Compound	Symmetry	Functional	Resistivity at 300 K [μΩ cm]
Hf₄N₃	I4/mmm	r2SCAN meta-GGA	45.2